Compound, Symmetry, System, Method, Remark, Result
MgAl2O4 spinel, "Fd-3m, no. 227", zirconium on the magnesium site, DD-RSH-CAM, -, "zero-phonon line (ZPL) for hole capture at q = +1 6.58 eV; E_rel (h⁺ capture at q = +1) 1.39 eV; ⟨ħω⟩ (h⁺ capture, initial q = +1) 92 meV; lower limit of the Huang-Rhys parameter for hole capture at q = +1 15.1; ΔEb (classical, nonradiative hole capture, q = +1) 4.87 eV; emission peak energy for radiative hole capture in charge state +1 5.20 eV"
monoclinic Al7BN8, "Cm, no. 8", "interstitial platinum, alloy with an ordered atomic arrangement", HSE06, a lower state may be missing; this method missed its lab check on levels, zero-phonon energy for electron capture at a centre of charge +1 3.71 eV; Franck–Condon shift for electron capture at charge +1 0.87 eV; average phonon energy for electron capture in charge state +1 81 meV; Huang–Rhys factor (lower bound) for electron capture in the +1 charge state 10.8; classical energy barrier to non-radiative electron capture by the defect in charge state +1 2.31 eV; photoluminescence peak energy for radiative recombination of a conduction-band electron with the defect in charge state +1 2.84 eV
Ga3AlP4, P-43m, "Zr on Ga's site, an ordered alloy", r2SCAN with HSE06 band edges, this method missed its lab check on levels, zero-phonon line (ZPL) for hole capture at q = 0 1.42 eV; E_rel (h⁺ capture at q = 0) 0.11 eV; full width at half maximum of the emission band at room temperature for hole capture at charge 0 0.17 eV
luzonite-type Ga0.75Al0.25As, -, "titanium on the aluminum site, alloy with an ordered atomic arrangement", r2SCAN with HSE06 band edges, this method missed its lab check on levels, zero-phonon energy for electron capture at a centre of charge +1 0.98 eV; Franck–Condon shift for electron capture at charge +1 0.10 eV; emission linewidth at room temperature for electron capture by the +1 charge state 0.17 eV
rhombohedral MoS2, -, "iodine on the sulfur site, 3a site, CN = 3 (Mo), d_avg = 2.40 Å", HSE06, this method missed its lab check on levels, "zero-phonon line (ZPL) for hole capture at q = 0 0.93 eV; E_rel (h⁺ capture at q = 0) 0.11 eV; ⟨ħω⟩ (h⁺ capture, initial q = 0) 31 meV; lower limit of the Huang-Rhys parameter for hole capture at q = 0 3.5; ΔEb (classical, nonradiative hole capture, q = 0) 1.56 eV; emission peak energy for radiative hole capture in charge state 0 0.82 eV"
alpha-Bi2Se3, -, interstitial platinum, r2SCAN+rVV10 with HSE06 band edges, a lower state may be missing; this method missed its lab check on levels, zero-phonon line (ZPL) for hole capture at q = +1 0.46 eV; E_rel (h⁺ capture at q = +1) 0.49 eV
tetragonal ordered In0.5Al0.5P, "P-4m2, no. 115", palladium on the indium site, r2SCAN with HSE06 band edges, -, zero-phonon energy for electron capture at a centre of charge 0 1.29 eV; Franck–Condon shift for electron capture at charge 0 0.19 eV; average phonon energy for electron capture in charge state 0 36 meV; Huang–Rhys factor (lower bound) for electron capture in the 0 charge state 5.4; classical energy barrier to non-radiative electron capture by the defect in charge state 0 1.55 eV; emission linewidth at room temperature for electron capture by the 0 charge state 0.25 eV
orthorhombic Ta3N5, -, "cobalt on the tantalum site, at the 4c position, 6 × N at ⟨d⟩ = 2.08 Å", r2SCAN with HSE06 band edges, this method missed its lab check on levels, zero-phonon energy for electron capture at a centre of charge +3 1.17 eV; Franck–Condon shift for electron capture at charge +3 0.78 eV; average phonon energy for electron capture in charge state +3 59 meV; classical energy barrier to non-radiative electron capture by the defect in charge state +3 0.05 eV
B3 AlP, -, manganese on the aluminum site, r2SCAN with HSE06 band edges, this method missed its lab check on levels, zero-phonon energy for electron capture at a centre of charge 0 1.32 eV; Franck–Condon shift for electron capture at charge 0 0.21 eV; average phonon energy for electron capture in charge state 0 46 meV; Huang–Rhys factor (lower bound) for electron capture in the 0 charge state 4.6; classical energy barrier to non-radiative electron capture by the defect in charge state 0 1.45 eV; emission linewidth at room temperature for electron capture by the 0 charge state 0.28 eV
YAG (Y3Al5O12), -, "rhodium on the aluminum site, 16a site, CN = 6 (O), d_avg = 1.92 Å", DD-RSH-CAM, -, zero-phonon energy for electron capture at a centre of charge +1 5.38 eV; Franck–Condon shift for electron capture at charge +1 0.98 eV; average phonon energy for electron capture in charge state +1 87 meV; Huang–Rhys factor (lower bound) for electron capture in the +1 charge state 11.2; classical energy barrier to non-radiative electron capture by the defect in charge state +1 4.93 eV; photoluminescence peak energy for radiative recombination of a conduction-band electron with the defect in charge state +1 4.40 eV
cubic Cu2O, "Pn-3m, no. 224", iridium on the copper site, r2SCAN with HSE06 band edges, -, zero-phonon energy for electron capture at a centre of charge +1 1.14 eV; Franck–Condon shift for electron capture at charge +1 0.06 eV; emission linewidth at room temperature for electron capture by the +1 charge state 0.13 eV
rhombohedral perovskite LaAlO3, -, interstitial nickel, HSE06, a lower state may be missing; this method missed its lab check on levels, zero-phonon energy for electron capture at a centre of charge +2 3.05 eV; Franck–Condon shift for electron capture at charge +2 1.39 eV; average phonon energy for electron capture in charge state +2 80 meV; Huang–Rhys factor (lower bound) for electron capture in the +2 charge state 17.4; classical energy barrier to non-radiative electron capture by the defect in charge state +2 0.49 eV; photoluminescence peak energy for radiative recombination of a conduction-band electron with the defect in charge state +2 1.66 eV